| Crystal | System | Method | Remark | Result |
|---|---|---|---|---|
| chlorine-passivated (2×1) reconstruction of the germanium (001) surface, outside the reaction site | reaction SiH3Cl(g) → SiH3* + Cl* (dissociative adsorption) at the two atoms of one dimer (bare Ge and bare Ge), lateral cell area of 2.56 nm² | transition-state theory on HSE06-D3(BJ)//r²SCAN+rVV10 with a ωB97M-V cluster correction | r2SCAN+rVV10 missed its lab check on barriers | common logarithm of the barrier-crossing frequency per free site, in s⁻¹, from the gas at 1 Torr and 300 °C 1.7; common logarithm of the barrier-crossing frequency per free site, in s⁻¹, from the gas at 1 Torr and 400 °C 1.7; common logarithm of the barrier-crossing frequency per free site, in s⁻¹, from the gas at 1 Torr and 500 °C 1.8; common logarithm of the rate constant in s⁻¹ for the adsorbed reactant to cross the barrier at 300 °C 5.4; common logarithm of the rate constant in s⁻¹ for the adsorbed reactant to cross the barrier at 400 °C 6.4; common logarithm of the rate constant in s⁻¹ for the adsorbed reactant to cross the barrier at 500 °C 7.1 |
| zinc blende ZnO with Na on 8.33% of the cation sites and Al on 8.33% of the cation sites | stress-free, one quasi-random Zn40Na4Al4O48 cell | HSE06 on r²SCAN+rVV10 geometries | this method missed its lab check | computed VBM–CBM gap (counting any defect levels) 2.34 eV |
| a bilayer of H-MoSTe (S-Mo-Te from the bottom) in AbA BcB stacking | sites lettered from the bottom, anions in capitals | r²SCAN+rVV10 | not checked against measurements; rough, as the gap is nearly or fully closed | potential step (top vacuum minus bottom vacuum) 2591.4 mV; net number of electrons transferred per unit area from the lower layer to the upper layer 13.11 ×10¹² cm⁻² |
| amorphous In-Zn mixed oxide with a molar In-to-Zn ratio of 2:1 | O atom (bonded to 3 In and 1 Zn at 1.99 to 2.23 Å), defect-free, melt-quenched sample 6 | LAK on r²SCAN geometries | such values missed their lab check; a learned potential made the glass | electric quadrupole coupling constant C_Q of the O-17 nucleus 3.44 MHz |